DFT results

Q: What does DFT-HSE06 give for MoRu4Cu (space group I422) (on the lattice of MoCo4Cu)?
A: The calculated VBM–CBM gap is 0.00 eV.

Task: estimate the DFT-HSE06 result for GeC2N4 (space group Pn-3m, no. 224) (same cell size and shape as SiC2N4).
Answer: calculated VBM–CBM gap 5.66 eV

Task: estimate the HSE03 result for Ni2Cu4Al intermetallic (space group R3m, no. 160) (-0.8% isotropic strain within the (0001) plane).
Answer: calculated VBM–CBM gap 0.00 eV

Q: What does DFT-HSE06 give for BiSbO2Se (space group Cmmm, no. 65) (-1.5% isotropic strain within the (001) plane)?
A: The calculated VBM–CBM gap is 0.38 eV.

Task: estimate the rev-vdW-DF2 result for PF3 (space group P63, no. 173) (at 2 gigapascals).
Answer: calculated VBM–CBM gap 5.75 eV

Task: estimate the PBEsol+DMFT result for Sc5Co4Ga intermetallic (space group P4/mmm, no. 123).
Answer: calculated VBM–CBM gap 0.00 eV

Task: estimate the DFT-HSE06 result for Ca2NiAu3Ga4 intermetallic (space group P-4m2, no. 115) (+3.6% isotropic strain within the (100) plane).
Answer: calculated VBM–CBM gap 0.00 eV

Task: estimate the DFT-r2SCAN result for TaCoPt2Al4 (space group P4/mmm).
Answer: calculated VBM–CBM gap 0.00 eV